When the reaction MoH2Cp2* → MoHCp2* + H* on Mo(111) is calculated with r2SCAN+rVV10//rev-vdW-DF2 (remark: the same calculation in rev-vdW-DF2 missed its lab check; it probably has a faster way to split), the saddle-point energy with respect to the gaseous reactant is -5.75 eV.